- TiTa2B2 [P4/mbm], start: r²SCAN: G0W0@r2SCAN Z(E_F) from r2SCAN-based G0W0 0.72, reduction in band dispersion at E_F by G₀W₀ corrections to r²SCAN 3 %, width of the occupied bands in r²SCAN-based single-shot GW 7.79 eV